{"compound": "Al(CH2CHCH2)(CH3) adsorbed on Al/Co-terminated CoAl(110)", "method": "rev-vdW-DF2", "net Bader charge on the adsorbate [e]": 0.37, "work function change on adsorption (one adsorbate per 0.91 nm²) [eV]": -0.71, "highest harmonic wavenumber of the adsorbate [cm-1]": 3048}
{"compound": "Ge dangling bond back-bonded to three Ge atoms near the GeO2/Ge(001) interface", "system": "1.5 Å into the Ge from interface 2, total charge 0, reaction: Ge-H → bare Ge + H in a nearby bond", "method": "RPBE", "remark": "one path at one site in one model; may include a change elsewhere in the stack; more than one step, with one saddle converged; the products have a lower arrangement; not checked against measurements", "reverse barrier [eV]": 0.43}
{"compound": "amorphous In-Ga-Zn oxide (In:Ga:Zn = 3:1:2)", "system": "Ga atom (bonded to 4 O at 1.82 to 1.89 Å), defect-free, quenched sample 7", "method": "LAK on r²SCAN geometries", "remark": "such values missed their lab check; a learned potential made the glass", "quadrupole coupling C_Q of ⁷¹Ga [MHz]": 8.5}
{"compound": "Y6Pt13Ga4", "space_group": "Im-3m", "system": "r2SCAN structure", "method": "r²SCAN + SOC + Boltzmann transport with a constant mean free path", "remark": "not checked against measurements", "transverse orbital magnetoresistance Δρ/ρ (averaged over three axes, with field times mean free path at 100 T nm) [%]": 2.0, "transverse orbital magnetoresistance Δρ/ρ (averaged over three axes, with field times mean free path at 1000 T nm) [%]": 59, "longitudinal orbital magnetoresistance Δρ/ρ (averaged over three axes, with field times mean free path at 100 T nm) [%]": 0.86, "longitudinal orbital magnetoresistance Δρ/ρ (averaged over three axes, with field times mean free path at 1000 T nm) [%]": 23}